formula, symmetry, system, functional, remark, arsenic-75 quadrupolar coupling constant CQ [MHz], N↑ − N↓ in the atom's Voronoi cell [electrons]
zinc-blende gallium arsenide, F-43m, "Ga_As–Ga_As center, charge -1, spin 1/2, about C1 symmetry, nucleus: As with 4 Ga at 2.45 to 2.47 Å, 3.99 Å from the atom with the most spin", PBEsol on HSE06 geometries, sensitive to the k-mesh, -9.86, 0.042